First-principles data

Within DFT (r2SCAN), an In atom (bonded to 5 O; 2.70 Å from the defect) at interstitial H (charge -1; as a hydroxyl; nearest metals Zn at 2.4 Å, Zn at 2.4 Å, In at 2.6 Å, In at 2.7 Å and Ga at 3.1 Å) in amorphous oxide with a metal composition of In:Ga:Zn = 5:1:6 (remark: such values missed their lab check, which had only other elements; a learned potential made the glass; it may ionize in a larger cell; metals trap two of the electrons, and in HSE06 such forms are almost never as stable as charge +1; the sign means little, as η is near 1) is found to have a QCC C_Q for In-115 of -254 MHz and a quadrupole asymmetry parameter η of 1. Within HSE06 on r2SCAN geometries, an In atom (bonded to 6 O; 3.77 Å from the defect) at an O vacancy holding one H (charge -1; as H on metal; the missing O was bonded to 1 In and 2 Zn; nearest metals Zn at 1.8 Å, Zn at 2.0 Å, In at 2.1 Å, In at 3.3 Å and Ga at 3.4 Å) in amorphous oxide with a metal composition of In:Ga:Zn = 3:1:2 (remark: such values missed their lab check, which had only other elements; a learned potential made the glass; it may ionize in a larger cell; metals trap two of the electrons, and in HSE06 such forms are almost never as stable as charge +1) is found to have a QCC C_Q for In-115 of 233 MHz.